* TiRu5 (Cmmm): HSE density of states within about 0.2 eV of the Fermi energy 0.641 states/eV per atom
* K3LaTb2S6 (C2/m): GGA-PBEsol Voigt–Reuss–Hill shear modulus 26.51 GPa, polycrystalline Young's modulus (Hill) 66.05 GPa, ω_max(Γ) of the simulation cell 257.1 cm^-1, largest on-site spin moment 5.862 μB, alloy formation enthalpy from the R-3m parent compounds KTbS2 and KLaS2 5.237 meV/atom, VRH Poisson's ratio 0.246